ferrobustamite (Ca5FeSi6O18) by r2SCAN+U → root mean square displacement (RMSD) of Ca along the crystallographic a axis at 298 K 0.077 angstrom, b-axis RMS displacement of Ca at 298 K 0.085 angstrom, u_rms of Ca along c at 298 K 0.082 angstrom, root mean square displacement (RMSD) of Fe along the crystallographic a axis at 298 K 0.073 angstrom, b-axis RMS displacement of Fe at 298 K 0.080 angstrom, u_rms of Fe along c at 298 K 0.081 angstrom
Sr3Ga2N4 (space group C2/c, #15) by DFT-r2SCAN → root mean square displacement (RMSD) of N along the crystallographic a axis at 298 K 0.081 angstrom, b-axis RMS displacement of N at 298 K 0.077 angstrom, u_rms of N along c at 298 K 0.085 angstrom
BaMgTe2O7 (space group Ama2, #40) by DFT-r2SCAN → root mean square displacement (RMSD) of Te along the crystallographic a axis at 298 K 0.064 angstrom, b-axis RMS displacement of Te at 298 K 0.073 angstrom, u_rms of Te along c at 298 K 0.066 angstrom, root mean square displacement (RMSD) of O along the crystallographic a axis at 298 K 0.090 angstrom, b-axis RMS displacement of O at 298 K 0.101 angstrom, u_rms of O along c at 298 K 0.082 angstrom
lead(II) formate (C2H2O4Pb) (space group P212121, #19) by r2SCAN+rVV10 → root mean square displacement (RMSD) of Pb along the crystallographic a axis at 298 K 0.123 angstrom, b-axis RMS displacement of Pb at 298 K 0.130 angstrom, u_rms of Pb along c at 298 K 0.118 angstrom, root mean square displacement (RMSD) of H along the crystallographic a axis at 298 K 0.243 angstrom, b-axis RMS displacement of H at 298 K 0.195 angstrom, u_rms of H along c at 298 K 0.248 angstrom
ZrNb(PO4)3 (space group R3c, #161) by DFT-r2SCAN → u_rms of O along c at 298 K 0.124 angstrom, root-mean-square displacement of oxygen perpendicular to the c axis at 298 K 0.121 angstrom
KZn4Sb3O12 (space group R3, #146) by DFT-r2SCAN → u_rms of K along c at 298 K 0.163 angstrom, root-mean-square displacement of potassium perpendicular to the c axis at 298 K 0.108 angstrom, u_rms of Zn along c at 298 K 0.084 angstrom, root-mean-square displacement of zinc perpendicular to the c axis at 298 K 0.078 angstrom, u_rms of Sb along c at 298 K 0.059 angstrom, root-mean-square displacement of antimony perpendicular to the c axis at 298 K 0.063 angstrom
Ca4Ta2O9 (space group P-3c1, #165) by DFT-r2SCAN → u_rms of Ca along c at 298 K 0.083 angstrom, root-mean-square displacement of calcium perpendicular to the c axis at 298 K 0.077 angstrom, u_rms of Ta along c at 298 K 0.064 angstrom, root-mean-square displacement of tantalum perpendicular to the c axis at 298 K 0.063 angstrom, u_rms of O along c at 298 K 0.086 angstrom, root-mean-square displacement of oxygen perpendicular to the c axis at 298 K 0.082 angstrom
Li2BaSiO4 (space group P63cm) by DFT-r2SCAN → u_rms of Li along c at 298 K 0.108 angstrom, root-mean-square displacement of lithium perpendicular to the c axis at 298 K 0.112 angstrom, u_rms of Ba along c at 298 K 0.113 angstrom, root-mean-square displacement of barium perpendicular to the c axis at 298 K 0.110 angstrom, u_rms of Si along c at 298 K 0.074 angstrom, root-mean-square displacement of silicon perpendicular to the c axis at 298 K 0.073 angstrom
copper tungsten selenide (Cu2WSe4) (space group I-42m, #121) by r2SCAN+rVV10 → u_rms of Cu along c at 298 K 0.150 angstrom, root-mean-square displacement of copper perpendicular to the c axis at 298 K 0.110 angstrom, u_rms of W along c at 298 K 0.109 angstrom, root-mean-square displacement of tungsten perpendicular to the c axis at 298 K 0.082 angstrom, u_rms of Se along c at 298 K 0.129 angstrom, root-mean-square displacement of selenium perpendicular to the c axis at 298 K 0.111 angstrom
Sr3P4O13 (space group P-1) by DFT-r2SCAN → root mean square displacement (RMSD) of Sr along the crystallographic a axis at 298 K 0.089 angstrom, b-axis RMS displacement of Sr at 298 K 0.102 angstrom, u_rms of Sr along c at 298 K 0.097 angstrom, root mean square displacement (RMSD) of P along the crystallographic a axis at 298 K 0.079 angstrom, b-axis RMS displacement of P at 298 K 0.083 angstrom, u_rms of P along c at 298 K 0.083 angstrom
Ag2In2GeS6 (space group Cc) by DFT-r2SCAN → root mean square displacement (RMSD) of Ge along the crystallographic a axis at 298 K 0.097 angstrom, b-axis RMS displacement of Ge at 298 K 0.108 angstrom, u_rms of Ge along c at 298 K 0.098 angstrom, root mean square displacement (RMSD) of S along the crystallographic a axis at 298 K 0.121 angstrom, b-axis RMS displacement of S at 298 K 0.130 angstrom, u_rms of S along c at 298 K 0.125 angstrom
GaMoO4 (space group I41md, #109) by r2SCAN+U → u_rms of Ga along c at 298 K 0.056 angstrom, root-mean-square displacement of gallium perpendicular to the c axis at 298 K 0.064 angstrom, u_rms of Mo along c at 298 K 0.053 angstrom, root-mean-square displacement of molybdenum perpendicular to the c axis at 298 K 0.054 angstrom, u_rms of O along c at 298 K 0.066 angstrom, root-mean-square displacement of oxygen perpendicular to the c axis at 298 K 0.072 angstrom
fibrous red phosphorus (P) by r2SCAN+rVV10 → root mean square displacement (RMSD) of P along the crystallographic a axis at 298 K 0.135 angstrom, b-axis RMS displacement of P at 298 K 0.116 angstrom, u_rms of P along c at 298 K 0.132 angstrom
open-framework silicon (Si24) by DFT-r2SCAN → root mean square displacement (RMSD) of Si along the crystallographic a axis at 298 K 0.082 angstrom, b-axis RMS displacement of Si at 298 K 0.081 angstrom, u_rms of Si along c at 298 K 0.078 angstrom
lithium yttrium tungstate (LiYW2O8) (space group P2/c, #13) by DFT-r2SCAN → root mean square displacement (RMSD) of Li along the crystallographic a axis at 298 K 0.120 angstrom, b-axis RMS displacement of Li at 298 K 0.189 angstrom, u_rms of Li along c at 298 K 0.128 angstrom, root mean square displacement (RMSD) of Y along the crystallographic a axis at 298 K 0.108 angstrom, b-axis RMS displacement of Y at 298 K 0.099 angstrom, u_rms of Y along c at 298 K 0.088 angstrom
Cr2MoSiO6 (space group P1, #1) by r2SCAN+U → root mean square displacement (RMSD) of Cr along the crystallographic a axis at 298 K 0.059 angstrom, b-axis RMS displacement of Cr at 298 K 0.060 angstrom, u_rms of Cr along c at 298 K 0.060 angstrom, root mean square displacement (RMSD) of Mo along the crystallographic a axis at 298 K 0.052 angstrom, b-axis RMS displacement of Mo at 298 K 0.052 angstrom, u_rms of Mo along c at 298 K 0.052 angstrom
BaPd2As2 (space group P4/mmm) by DFT-r2SCAN → u_rms of Ba along c at 298 K 0.119 angstrom, root-mean-square displacement of barium perpendicular to the c axis at 298 K 0.100 angstrom, u_rms of Pd along c at 298 K 0.146 angstrom, root-mean-square displacement of palladium perpendicular to the c axis at 298 K 0.108 angstrom, u_rms of As along c at 298 K 0.102 angstrom, root-mean-square displacement of arsenic perpendicular to the c axis at 298 K 0.101 angstrom
dysprosium oxysulfate (Dy2O2(SO4)) (space group C2/c, #15) by DFT-r2SCAN → root mean square displacement (RMSD) of Dy along the crystallographic a axis at 298 K 0.074 angstrom, b-axis RMS displacement of Dy at 298 K 0.066 angstrom, u_rms of Dy along c at 298 K 0.067 angstrom, root mean square displacement (RMSD) of S along the crystallographic a axis at 298 K 0.072 angstrom, b-axis RMS displacement of S at 298 K 0.065 angstrom, u_rms of S along c at 298 K 0.069 angstrom
cobalt hydrogencyanamide (CoC2N4H2) (space group Pnnm, #58) by DFT-r2SCAN → root mean square displacement (RMSD) of N along the crystallographic a axis at 298 K 0.124 angstrom, b-axis RMS displacement of N at 298 K 0.100 angstrom, u_rms of N along c at 298 K 0.139 angstrom, root mean square displacement (RMSD) of H along the crystallographic a axis at 298 K 0.163 angstrom, b-axis RMS displacement of H at 298 K 0.129 angstrom, u_rms of H along c at 298 K 0.215 angstrom
ilmenite-type LiAsO3 (space group R-3) by DFT-r2SCAN → u_rms of Li along c at 298 K 0.123 angstrom, root-mean-square displacement of lithium perpendicular to the c axis at 298 K 0.112 angstrom, u_rms of As along c at 298 K 0.073 angstrom, root-mean-square displacement of arsenic perpendicular to the c axis at 298 K 0.055 angstrom, u_rms of O along c at 298 K 0.081 angstrom, root-mean-square displacement of oxygen perpendicular to the c axis at 298 K 0.070 angstrom
SnGe3 (space group P-4m2, #115) by DFT-r2SCAN → u_rms of Sn along c at 298 K 0.092 angstrom, root-mean-square displacement of tin perpendicular to the c axis at 298 K 0.096 angstrom, u_rms of Ge along c at 298 K 0.093 angstrom, root-mean-square displacement of germanium perpendicular to the c axis at 298 K 0.093 angstrom
Gd2WO6 (space group P2/c, #13) by DFT-r2SCAN → root mean square displacement (RMSD) of Gd along the crystallographic a axis at 298 K 0.069 angstrom, b-axis RMS displacement of Gd at 298 K 0.065 angstrom, u_rms of Gd along c at 298 K 0.065 angstrom, root mean square displacement (RMSD) of W along the crystallographic a axis at 298 K 0.059 angstrom, b-axis RMS displacement of W at 298 K 0.053 angstrom, u_rms of W along c at 298 K 0.055 angstrom
SrCaCrF7 (space group Pnma) by r2SCAN+U → root mean square displacement (RMSD) of Cr along the crystallographic a axis at 298 K 0.087 angstrom, b-axis RMS displacement of Cr at 298 K 0.081 angstrom, u_rms of Cr along c at 298 K 0.076 angstrom, root mean square displacement (RMSD) of F along the crystallographic a axis at 298 K 0.137 angstrom, b-axis RMS displacement of F at 298 K 0.125 angstrom, u_rms of F along c at 298 K 0.121 angstrom
pseudowollastonite-type barium germanate by DFT-r2SCAN → root mean square displacement (RMSD) of O along the crystallographic a axis at 298 K 0.111 angstrom, b-axis RMS displacement of O at 298 K 0.111 angstrom, u_rms of O along c at 298 K 0.104 angstrom
Y5Ru2O12 (space group C2/m) by DFT-r2SCAN → root mean square displacement (RMSD) of Y along the crystallographic a axis at 298 K 0.062 angstrom, b-axis RMS displacement of Y at 298 K 0.066 angstrom, u_rms of Y along c at 298 K 0.063 angstrom, root mean square displacement (RMSD) of Ru along the crystallographic a axis at 298 K 0.055 angstrom, b-axis RMS displacement of Ru at 298 K 0.055 angstrom, u_rms of Ru along c at 298 K 0.057 angstrom
Ba2La2ZnW2O12 (space group R-3) by DFT-r2SCAN → u_rms of W along c at 298 K 0.064 angstrom, root-mean-square displacement of tungsten perpendicular to the c axis at 298 K 0.061 angstrom, u_rms of O along c at 298 K 0.100 angstrom, root-mean-square displacement of oxygen perpendicular to the c axis at 298 K 0.093 angstrom
holmium aluminate (HoAlO3) (space group Pnma, #62) by DFT-r2SCAN → root mean square displacement (RMSD) of O along the crystallographic a axis at 298 K 0.066 angstrom, b-axis RMS displacement of O at 298 K 0.065 angstrom, u_rms of O along c at 298 K 0.065 angstrom
Ba3Bi2RuO9 (space group P-1) by DFT-r2SCAN → root mean square displacement (RMSD) of Ru along the crystallographic a axis at 298 K 0.060 angstrom, b-axis RMS displacement of Ru at 298 K 0.062 angstrom, u_rms of Ru along c at 298 K 0.062 angstrom, root mean square displacement (RMSD) of O along the crystallographic a axis at 298 K 0.124 angstrom, b-axis RMS displacement of O at 298 K 0.128 angstrom, u_rms of O along c at 298 K 0.121 angstrom
BaFe2Se3 (space group Pmc21, #26) by r2SCAN+rVV10 → root mean square displacement (RMSD) of Se along the crystallographic a axis at 298 K 0.108 angstrom, b-axis RMS displacement of Se at 298 K 0.123 angstrom, u_rms of Se along c at 298 K 0.131 angstrom
LaPtAlO6 (space group P312, #149) by DFT-r2SCAN → u_rms of La along c at 298 K 0.068 angstrom, root-mean-square displacement of lanthanum perpendicular to the c axis at 298 K 0.100 angstrom, u_rms of Pt along c at 298 K 0.068 angstrom, root-mean-square displacement of platinum perpendicular to the c axis at 298 K 0.060 angstrom, u_rms of Al along c at 298 K 0.086 angstrom, root-mean-square displacement of aluminum perpendicular to the c axis at 298 K 0.070 angstrom
Na2Ni3(PO4)2(OH)2 (space group C2/m) by r2SCAN+U → root mean square displacement (RMSD) of Na along the crystallographic a axis at 298 K 0.130 angstrom, b-axis RMS displacement of Na at 298 K 0.219 angstrom, u_rms of Na along c at 298 K 0.125 angstrom, root mean square displacement (RMSD) of Ni along the crystallographic a axis at 298 K 0.083 angstrom, b-axis RMS displacement of Ni at 298 K 0.069 angstrom, u_rms of Ni along c at 298 K 0.071 angstrom
CaIn2O4 (space group Pnma) by DFT-r2SCAN → root mean square displacement (RMSD) of Ca along the crystallographic a axis at 298 K 0.089 angstrom, b-axis RMS displacement of Ca at 298 K 0.076 angstrom, u_rms of Ca along c at 298 K 0.082 angstrom, root mean square displacement (RMSD) of In along the crystallographic a axis at 298 K 0.067 angstrom, b-axis RMS displacement of In at 298 K 0.060 angstrom, u_rms of In along c at 298 K 0.062 angstrom